First-principles data

| formula | space group | case | functional | volume [Å³ per atom] |
|---|---|---|---|---|
| SrCaLa2Ag2Te6 | Pm | - | r²SCAN | 32.9 |
| Ta8Ni3Pt | #98 | - | GGA-PBEsol | 15.8 |
| Ru8Ge | #139 | - | PET-OMat-S (machine-learned potential) | 14.0 |
| Sr2NiSi3 | #189 | - | r²SCAN | 22.0 |
| RbCo3O6 | #12 | - | GGA-PBEsol | 13.3 |
| strontium hafnium oxide | #63 | +1% uniaxial strain along [100] | GGA-PBEsol | 20.8 |
| Sn2PtS6 | #12 | -1% biaxial strain in the (001) plane | HSE06+D3 | 21.7 |
| CaHfN2O8 | #147 | - | MACE-MPA-0 (machine-learned potential) | 11.3 |
| TiNb2Ge | Cmcm | - | HSE | 16.5 |
| Cs2YbBrCl3 | #12 | - | MACE-MPA-0 (machine-learned potential) | 39.0 |
| Y4BSeS2 | Imma | Imma order with 46% unlike pairs | PET-MAD-S 1.6 (machine-learned potential) | 21.9 |
| PtAg3 | Pm-3m | - | GGA-PBEsol | 16.1 |